First-principles data

scalar-relativistic r2SCAN run on free pair of neutral krypton and cesium atoms, lowest electronic state found, spin-unrestricted finished: net number of unpaired spins (0.3 Å apart) = 1, net number of unpaired spins (0.35 Å apart) = 1, net number of unpaired spins (0.4 Å apart) = 1, net number of unpaired spins (0.45 Å apart) = 1, net number of unpaired spins (0.5 Å apart) = 1, net number of unpaired spins (0.6 Å apart) = 5
r2SCAN+rVV10 run on a-HfO₂ with a surface OH coverage of 6.7 per nm², reaction O-H* + HfCl4 → O-HfCl3* + HCl at a full inhibitor layer of acetic acid (bound by AcOH + OH* → C2H3O2* + H2O; 6.7 per nm²), less one molecule per cell,, 1.19 nm² cell (remark: not checked against measurements; one patch of a glass that a learned potential made) finished: reaction energy (from the separated reactants to the separated products) = -1.11 eV
ωB97X-D3(BJ) run on gaseous Mg(allyl)2⁺, doublet, cation of: bis(allyl)magnesium finished: zero-point energy = 3.726 eV
r2SCAN+rVV10 run on non-crystalline Si₃N₄ with 4.3 surface NH₂ and 4.3 surface NH per square nanometer, HfI4 adsorbed on a full inhibitor layer of butanal (bound by butanal → C4H8O*; 0.9 per nm²), 1.16 nm² cell (remark: not checked against measurements; one patch of a glass that a learned potential made; the slab has a lower form) finished: molecular adsorption energy (negative if bound) = -1.76 eV
hybrid DFT (HSE06) run on In₄AsP₃ (space group P4̄3m), interstitial N atom, an ordered alloy finished: distance from the N atom to its nearest neighbour, P (charge 0) = 1.62 Å
B2GP-PLYP-D3(BJ)//ωB97X-D3(BJ) run on the gas-phase dissociation SiCpMe → SiMe + Cp (remark: not checked against measurements) finished: bond dissociation energy at 0 K = 3.06 eV
PBEsol on rescaled r2SCAN geometries run on CoSi (space group P213), free-standing 0.81 nm diameter [110] nanowire, 30 atoms per repeat, as Co15Si15, 300 K, current along the wire (remark: not checked against measurements; very sensitive to the Fermi level) finished: ballistic conductance = 1.13 G₀, ballistic conductance per cross-sectional area = 0.171 ×10¹⁵ S/m², ratio to the bulk's ballistic conductance per area = 2.25, ratio to the bulk's conductivity (at the same constant relaxation time) = 1.24, share of the ballistic conductance in the majority spin channel = 54 %
a collision-limit estimate on PBE0-D3(BJ) run on gas-phase reaction [GaEt]2 → 2 GaEt (remark: not checked against measurements) finished: log10 of an upper bound on the high-pressure rate constant in s⁻¹ (200 °C) = 11.8, log10 of an upper bound on the high-pressure rate constant in s⁻¹ (300 °C) = 12.9